formula & case & method & remark & adsorption energy before reaction (negative if bound) [eV] & reaction energy (from the separated reactants to the separated products) [eV] & reaction energy (from the separated reactants to the adsorbed products, before desorption) [eV] \\
\hline
Cl-terminated Si(001)-(2×1) with rebonded SB steps & reaction PH3(g) + Cl* → PH2* + HCl(g) (exchange with a surface group; the two bonds swap partners) at a surface Si atom that is rebonded to a step, 4.73 nm² slab cell & ωB97M-V//r²SCAN+rVV10 with a CCSD(T) cluster correction & not checked against measurements & -0.36 & 0.42 & 0.54 \\